Calculated properties

| formula | symmetry | system | theory | remark | result |
|---|---|---|---|---|---|
| GdInO₃ (gadolinium indate) | P6₃cm, no. 185 | yttrium-for-gadolinium substitution (site 2 of 2), substitution level 1/6 | DD-r²SCANH | - | calculated widest gap near the Fermi level 4.118 eV; calculated gap between filled and empty levels 4.118 eV; net spin moment of the cell 35 μB; largest spin moment on one atom 6.802 μB |
| Zr₃C₂S | P6₃/mmc, no. 194 | - | MS0 | - | density of states within about 0.4 eV of the Fermi level 0.203 states/eV per atom |
| Sc2AgGa2 | P4/mbm | (100) surface, 13.4 Å film | vdW-DF3-opt2 | - | work function 3.9 eV |
| PdSnS | P2₁3, no. 198 | - | r²SCAN | - | lattice constant a 6.175 Å |
| TiW₂Mn(100) | P4/nmm, no. 129 | 6.5 Å thick | PBEsol | doubtful | work function 4.7 eV |
| In₂Ga₂AsSb₃(11-20) | P3m1, no. 156 | 11.0 Å thick | PBEsol | - | calculated band gap 0.6 eV |
| BiSb₂GaSe₆ | - | neutral antimony vacancy defect (5-fold site) in a sheet, 20-atom supercell, elemental reference states | HSE06 | doubtful: it includes the strain energy of another functional's geometry | formation energy 1.0 eV |
| Hf2NiAg3 | P4mm | (110) surface, 4.8 Å film | r²SCAN | - | density of states within about 0.2 eV of the Fermi level 0.721 states/eV per atom |
| In₆GaP₅As₂ | Cm, no. 8 | tellurium-for-arsenic substitution (site 1 of 2), substitution level 1/6 | r²SCAN+rVV10 | - | substitution energy 0.9 eV |
| MgCoCrS₄ | Imma, no. 74 | bismuth-for-sulfur substitution (next to 2 Co, 1 Cr and 1 Mg), substitution level 1/16 | HSE06 | - | calculated widest gap near the Fermi level 0.791 eV; calculated gap between filled and empty levels 0.791 eV; net spin moment of the cell 13 μB; largest spin moment on one atom 3.135 μB |
| Rh14CuAl | P4/mmm | neutral Cu-on-Rh antisite (site 2 of 5), 32-atom cell, from the pure elements | MACE-MPA-0 (machine-learned potential) | - | formation energy 0.5 eV |
| Zr₂NiSi₃ | Fmmm, no. 69 | neutral silicon vacancy defect (site 2 of 2), calculated in a cell of 24 atoms | r²SCAN | - | mean outward shift of the defect site's first shell of neighbours -0.193 Å; largest shift of a host atom 0.217 Å |
| CaAg₂Zn₂(100) | I4/mmm, no. 139 | 4.2 Å thick | HSE06 | doubtful: it includes the strain energy of another functional's geometry | surface energy 0.8 J/m2 |
| Rb₄KF₅ | I4/m, no. 87 | - | SevenNet-0 (machine-learned potential) | - | formation energy -2.7 eV/atom |
| NbGa(001) | I4₁/amd, no. 141 | 9.8 Å thick | r²SCAN | - | mean distance to the nearest neighbour 2.594 Å; distance between the film's outermost nuclei 7.203 Å; shortest distance between two atoms 2.587 Å |
| MoCoGe(001) | Pnma, no. 62 | 13.9 Å thick | r²SCAN | - | surface energy 2.4 J/m2 |
| BaSrRu₂O₆ | I-42m, no. 121 | bismuth-for-ruthenium substitution, substitution level 1/6 | r²SCAN | - | density of states within about 0.4 eV of the Fermi level 0.254 states/eV per atom; spin polarisation near the Fermi level -64.93 %; net spin moment of the cell 11.06 μB; largest spin moment on one atom 1.629 μB |
| Cd₃HgS₂Te₂(11-20) | P3m1, no. 156 | 10.9 Å thick | PBEsol | - | electron affinity 4.2 eV |
| Co₂PdNi | P-6m2, no. 187 | neutral nickel vacancy defect, 36-atom supercell, elemental reference states | SevenNet-l3i5 (machine-learned potential) | - | formation energy 1.7 eV |
| Pd13Te3 | Fd-3m | - | r²SCAN+SOC | - | density of states within about 0.4 eV of the Fermi level 0.554 states/eV per atom |
| MgBeSn2As4 | I-4 | (100) surface, 14.4 Å film | HISS | - | calculated band gap 1.6 eV |
| AgFeZr₂F₁₁ | C2/m, no. 12 | antimony-for-zirconium substitution, substitution level 1/4 | r²SCANh | - | calculated widest gap near the Fermi level 1.710 eV; calculated gap between filled and empty levels 0.206 eV; net spin moment of the cell 9 μB; largest spin moment on one atom 3.958 μB |
| TaRuB | Pmma, no. 51 | neutral ruthenium vacancy defect (3-fold site), 36-atom supercell, elemental reference states | SOGGA11 | doubtful: it includes the strain energy of another functional's geometry | formation energy 1.6 eV |
| Sr₂NbO₄ | I4/mmm, no. 139 | indium-for-niobium substitution, substitution level 1/5 | SevenNet-0 (machine-learned potential) | - | substitution energy 1.9 eV |
| hexagonal magnesium diboride | - | cobalt-for-magnesium substitution, substitution level 1/8 | r²SCAN | - | lattice constant a 3.047 Å; lattice constant c 3.423 Å; mean distance from the doped site to its 12 nearest neighbours 2.405 Å; change in volume per atom -3.806 % |
| In3Ga2AsSb4 | C2 | Ge substituting for Ga (site 2 of 2), 1 in 6 | optPBE-vdW | doubtful | substitution energy 0.8 eV |
| MgYAl₄(10-10) | P-3m1, no. 164 | 14.3 Å thick | GAM | - | density of states within about 0.2 eV of the Fermi level 0.547 states/eV per atom |
| Ni2In3 | P-3m1 | Ta substituting for Ni, 1 in 12 | r²SCAN | - | density of states within about 0.4 eV of the Fermi level 0.390 states/eV per atom |
| In₃GaP₂Sb₂ | P3m1, no. 156 | tin-for-indium substitution (next to 3 P and 1 Sb), Sn doping level: 16.7% | BLYP | doubtful | net spin moment of the cell 0.000 μB; largest spin moment on one atom 0.000 μB |
| MoRh₃Zn₂ | P4/mmm, no. 123 | - | PBEsol | without LO-TO splitting | highest zone-center phonon frequency 252 cm-1 |
| CsSrBr₃ (cesium strontium bromide) | R3c, no. 161 | - | HSEsol | - | calculated smallest direct gap 5.610 eV |
| MgPtIn(110) | F-43m, no. 216 | 11.1 Å thick | PBEsol | - | work function 4.1 eV |